Simulation summary

## Rb2LiAlH6 [No. 225]
LDA results
remark: doubtful: it includes the strain energy of another functional's geometry
formation energy: -0.40 eV atom⁻¹

## Co2AgGe4 [No. 166]
PBEsol results
formation energy: -0.12 eV atom⁻¹